First-principles data

## H2O* dissociation to OH* and H* on Rh(211) with 1.7 preadsorbed methylcyclopentadienyl groups per nm², periodic surface cell of 1.78 square nanometres
rev-vdW-DF2 results
remark: this method missed its lab check on clean surfaces' barriers; the layer rearranges into a lower form than its reference; the layer has a lower arrangement that the search missed; counts from the reactant's rearranged layer
transition-state energy relative to the adsorbed reactant: 0.61 eV

## dissociation of adsorbed SiH2Cl2 into SiHCl2* and H* on Si-terminated WSi2(112) (tetragonal phase) bearing 4.8 CH3 per nm², periodic surface cell of 1.24 square nanometres
rev-vdW-DF2 results
remark: this method missed its lab check on clean surfaces' barriers; the surface itself rearranges; the saddle is mainly another motion than the bond's breaking
transition-state energy relative to the adsorbed reactant: 0.97 eV
ETS relative to the gas-phase reactant: 0.72 eV
transition-state destabilisation relative to the clean surface, both energies referenced to the gas (positive = less stable): 0.85 eV

## splitting of surface-bound CH3CH2CH into surface-bound CH3CH2C and one hydrogen adatom on the molybdenum/silicon-terminated (110) face of tetragonal MoSi2
r2SCAN+rVV10//rev-vdW-DF2 results
remark: the same calculation in rev-vdW-DF2 missed its lab check
transition-state energy relative to the adsorbed reactant: 0.22 eV

## the reaction Ru(hfac)2(CO)2* → Ru(CF3C(O)CC(CF3)O)(hfac)(CO)2* + H* on Ru(0001) precovered with 13.2 Al per nm², 1.59 nm² cell, hfac: hexafluoroacetylacetonate
optB88-vdW//rev-vdW-DF2 results
remark: the same calculation in rev-vdW-DF2 missed its lab check on clean surfaces' barriers; the surface itself rearranges; an adsorbed state may be short-lived; the barrier may be too high, as the path starts above the reactants' lowest state; the layer rearranges into a higher form than its reference, and a lower one may exist; the search may have missed a lower arrangement of the layer
transition-state energy relative to the adsorbed reactant: 1.67 eV

## reaction Ir(CH2CHCHCH2)(Cp)* → Ir(Cp)* + CH2CHCHCH2* on Ir(100)
r2SCAN+rVV10//rev-vdW-DF2 results
remark: the same calculation in rev-vdW-DF2 missed its lab check; the path may rise further; only an estimate, as no saddle converged
transition-state energy relative to the adsorbed reactant: 1.72 eV
ETS relative to the gas-phase reactant: -0.16 eV

## CH3CH2OH(ad) → CH3CHOH(ad) + H(ad) on Cp/Mo(110) (Cp precoverage 2.3 × 10¹⁴ cm⁻²), periodic surface cell of 1.75 square nanometres
r2SCAN+rVV10//rev-vdW-DF2 results
remark: the same calculation in rev-vdW-DF2 missed its lab check on clean surfaces' barriers
transition-state energy relative to the adsorbed reactant: 0.82 eV
ETS − E(separately adsorbed products): 1.38 eV

## bond scission of adsorbed CH3NCH2 that gives CH2NCH2* and H* on platinum (111)
RPBE//rev-vdW-DF2 results
transition-state energy relative to the adsorbed reactant: 0.74 eV
ETS relative to the gas-phase reactant: 0.28 eV

## reaction Ru(C6H6)(chd)* → Ru(cyclo[CH2CHCHCHCHCH])(C6H6)* + H* on Al-terminated RuAl(100) precovered with 16.1 H per nm², 1.61 nm² cell, chd: 1,3-cyclohexadiene
r2SCAN+rVV10//rev-vdW-DF2 results
remark: the same calculation in rev-vdW-DF2 missed its lab check on clean surfaces' barriers; DFT didn't follow the whole path
transition-state energy relative to the adsorbed reactant: 2.12 eV

## reaction Al(dmap)Cl2* → Al(dmap)Cl* + Cl* on Al-terminated NiAl(100), dmap: 1-dimethylamino-2-propoxide
RPBE//rev-vdW-DF2 results
transition-state energy relative to the adsorbed reactant: 0.04 eV
ETS relative to the gas-phase reactant: -0.98 eV

## H loss from adsorbed SiH3CH3 to give SiH2CH3* and H* on the Ni/Si termination of NiSi(111) after preadsorption of 8.6 CO/nm², periodic surface cell of 1.16 square nanometres
optB88-vdW//rev-vdW-DF2 results
remark: the same calculation in rev-vdW-DF2 missed its lab check on clean surfaces' barriers; the surface itself rearranges
transition-state energy relative to the adsorbed reactant: 1.09 eV
ETS relative to the gas-phase reactant: 0.62 eV
transition-state destabilisation relative to the clean surface, both energies referenced to the gas (positive = less stable): 0.75 eV

## splitting of surface-bound Ni(CH2CHCH2)2 into adsorbed Ni(CH2CHCH2)(CH2CHCH) and one hydrogen adatom on the silicon-terminated (111) face of NiSi2 precovered with 5.2 iodine atoms per square nanometer, periodic surface cell of 1.15 square nanometres
rev-vdW-DF2 results
remark: this method missed its lab check on clean surfaces' barriers
transition-state energy relative to the adsorbed reactant: 0.91 eV
ETS relative to the gas-phase reactant: -0.89 eV
transition-state destabilisation relative to the clean surface, both energies referenced to the gas (positive = less stable): 0.66 eV

## the reaction Cu(Cp)* → Cu* + (Cp)* on Al/Cu-terminated θ-CuAl2(101)
RPBE//rev-vdW-DF2 results
remark: the saddle has no imaginary mode on a rigid slab; the surface itself rearranges
transition-state energy relative to the adsorbed reactant: 0.04 eV

## the reaction RuCl4* → RuCl3* + Cl* on Ru/Si-terminated CsCl-type RuSi(110) precovered with 6.2 Cl per nm², 0.97 nm² cell
optB88-vdW//rev-vdW-DF2 results
remark: the same calculation in rev-vdW-DF2 missed its lab check on clean surfaces' barriers; the surface itself rearranges; the layer rearranges into a higher form than its reference, and a lower one may exist; an adsorbed state may be short-lived; the saddle has no imaginary mode on a rigid slab; the search may have missed a lower arrangement of the layer
transition-state energy relative to the adsorbed reactant: 0.09 eV

## Al–I bond cleavage in surface-bound Al(N(CH3)2)2I, giving adsorbed Al(N(CH3)2)2 and adsorbed I, on Al-terminated D023 ZrAl3(110)
RPBE//rev-vdW-DF2 results
transition-state energy relative to the adsorbed reactant: 0.28 eV
ETS relative to the gas-phase reactant: -1.23 eV

## the reaction CH3CCHC(CH2)O* → CH2CCHC(CH2)O* + H* on Al/Cu-terminated η2-CuAl(001) (axes b < c < a)
r2SCAN+rVV10//rev-vdW-DF2 results
remark: the same calculation in rev-vdW-DF2 missed its lab check
transition-state energy relative to the adsorbed reactant: 1.41 eV

## dissociation of adsorbed CH2CHCHC into adsorbed CHCHCHC and H on Si/Ti-terminated C54 TiSi2(131) (a < b < c setting)
optB88-vdW//rev-vdW-DF2 results
remark: the same calculation in rev-vdW-DF2 missed its lab check; the barrier may be far too high, as the path may not begin at the reactant's lowest pose
transition-state energy relative to the adsorbed reactant: 1.21 eV